First-principles data

With DD-RSH-CAM, we obtain for Ta on Mg's site in MgZn7Se8 (space group F-43m) (an ordered alloy) a distance from the Ta atom to its nearest neighbour, Se (charge +3) of 2.39 Å, a displacement of the Ta atom from the lattice site (charge +3) of 0.02 Å, a distance from the Ta atom to its nearest neighbour, Se (charge +2) of 2.47 Å, a displacement of the Ta atom from the lattice site (charge +2) of 0.02 Å, a distance from the Ta atom to its nearest neighbour, Se (charge +1) of 2.52 Å and a displacement of the Ta atom from the lattice site (charge +1) of 0.01 Å.